{"formula": "Au2MnGeSe4", "sg": "I-42m, no. 121", "xc": "GGA-PBEsol", "remark": "without LO-TO splitting", "top zone-centre optical mode [cm⁻¹]": 232}
{"formula": "Ti4FePd3", "sg": "P4/mmm, no. 123", "xc": "SevenNet-0 (machine-learned potential)", "remark": "without LO-TO splitting", "top zone-centre optical mode [cm⁻¹]": 255}
{"formula": "MoPO5", "sg": "C2/c, no. 15", "xc": "MACE-MPA-0 (machine-learned potential)", "remark": "without LO-TO splitting", "top zone-centre optical mode [cm⁻¹]": 982}
{"formula": "Lu4GeAsSe2", "sg": "P2/m, no. 10", "xc": "PET-OMat-S (machine-learned potential)", "remark": "without LO-TO splitting", "top zone-centre optical mode [cm⁻¹]": 208}
{"formula": "ZnRhSi2", "sg": "Pmmn, no. 59", "xc": "GGA-PBEsol", "remark": "without LO-TO splitting", "top zone-centre optical mode [cm⁻¹]": 459}
{"formula": "HfSnSe4", "sg": "P-3m1", "case": "+2% biaxial strain in the (0001) plane, other dimensions held", "xc": "optB88-vdW", "remark": "without LO-TO splitting", "top zone-centre optical mode [cm⁻¹]": 237}
{"formula": "C7H7IN2O", "sg": "P-1, no. 2", "xc": "rVV10", "remark": "without LO-TO splitting", "top zone-centre optical mode [cm⁻¹]": 3175}
{"formula": "Sc2Pd3ZnSi4", "sg": "P-4m2, no. 115", "xc": "MACE-MPA-0 (machine-learned potential)", "remark": "without LO-TO splitting", "top zone-centre optical mode [cm⁻¹]": 366}
{"formula": "MoPd5", "sg": "Cmmm, no. 65", "xc": "MACE-MPA-0 (machine-learned potential)", "remark": "without LO-TO splitting", "top zone-centre optical mode [cm⁻¹]": 197}
{"formula": "NaCuBrI", "sg": "P3m1, no. 156", "xc": "GGA-PBEsol", "remark": "without LO-TO splitting", "top zone-centre optical mode [cm⁻¹]": 182}
{"formula": "FePdNi4", "sg": "C2/m, no. 12", "xc": "EAM (force field)", "remark": "without LO-TO splitting", "top zone-centre optical mode [cm⁻¹]": 288}
{"formula": "Ba4ZrAgO8", "sg": "Cmmm, no. 65", "xc": "SevenNet-0 (machine-learned potential)", "remark": "without LO-TO splitting", "top zone-centre optical mode [cm⁻¹]": 683}